HSE06 predicts that VPt2Ni [F222] has a density of states within about 0.4 eV of the Fermi level of 0.606 states/eV per atom.

LDA predicts that neutral antisite aluminum on the rhodium sublattice (Al_Rh) in rhombohedral Hf2RhAl3 intermetallic [#166] (simulation box of 24 atoms) has a density of states within about 0.4 eV of the Fermi level of 0.746 states/eV per atom.

PBEsol predicts that Al substituting for Mo in A15 Mo3Sn [Pm-3n] (1 in 24) has a density of states within about 0.4 eV of the Fermi level of 0.573 states/eV per atom.

HSE06 predicts that neutral antisite tantalum on the tungsten sublattice (Ta_W) (next to 8 Ta) in orthorhombic Ta7W5 intermetallic [#65] (simulation box of 24 atoms) has a density of states within about 0.4 eV of the Fermi level of 0.722 states/eV per atom.

vdW-DF2 gives a chlorine dopant on a selenium site (Cl_Se) (site 3 of 3) in monoclinic Sb4Se3 [#12] (site fraction 1/18) a density of states within about 0.4 eV of the Fermi level of 0.224 states/eV per atom.

optB88-vdW predicts that cubic lithium cadmium germanide Li2CdGe [#225] has a density of states within about 0.4 eV of the Fermi level of 0.284 states/eV per atom.

optB88-vdW gives the neutral oxygen vacancy (V_O) (next to 1 Fe and 1 Ti) in trigonal strontium titanium iron oxide Sr3TiFe2O9 [#164] (simulation box of 45 atoms) a density of states within about 0.4 eV of the Fermi level of 0.241 states/eV per atom, a spin polarisation near the Fermi level of -39.11 %, a net spin moment of the cell of 21.39 μB and a largest spin moment on one atom of 3.124 μB.

BLYP predicts that tetragonal MnAu7 intermetallic [#139] has a density of states within about 0.4 eV of the Fermi level of 0.425 states/eV per atom and a largest spin moment on one atom of 4.059 μB.

HSE06 gives the neutral copper vacancy (V_Cu) (site 3 of 3) in tetragonal Sr2Cu4Ga3Sn intermetallic [#115] (simulation box of 30 atoms) a density of states within about 0.4 eV of the Fermi level of 0.386 states/eV per atom.

LDA gives a neutral Sn vacancy (site 1 of 2) in Pb3Sn2HgTe6 [Pm] (24-atom cell) a density of states within about 0.4 eV of the Fermi level of 0.412 states/eV per atom.

PBEsol predicts that SrHfB2C2 [P-3m1] has a density of states within about 0.4 eV of the Fermi level of 0.178 states/eV per atom.

r2SCAN gives Au substituting for Zn (site 3 of 3) in YZn12 [C2/m] (1 in 24) a density of states within about 0.4 eV of the Fermi level of 0.221 states/eV per atom.

r2SCAN predicts that the neutral ruthenium vacancy (V_Ru) in tetragonal RuRh3Co2Al6 intermetallic [#123] (simulation box of 48 atoms) has a density of states within about 0.4 eV of the Fermi level of 0.250 states/eV per atom, a spin polarisation near the Fermi level of 20.15 %, a net spin moment of the cell of 2.651 μB and a largest spin moment on one atom of 0.618 μB.

r2SCAN predicts that a zirconium dopant on a titanium site (Zr_Ti) in tetragonal TiRuPtAl intermetallic [#99] (site fraction 1/8) has a density of states within about 0.4 eV of the Fermi level of 0.510 states/eV per atom.

rev-vdW-DF2 predicts that orthorhombic SSeTa4 [#74] has a density of states within about 0.4 eV of the Fermi level of 0.579 states/eV per atom and an energy of mixing from Ta2Se and Ta2S in the P4/nmm structure of 4.360 meV/atom.

r2SCAN predicts that rhombohedral titanium tungsten carbide Ti2WC2 [#160] has a density of states within about 0.4 eV of the Fermi level of 0.274 states/eV per atom.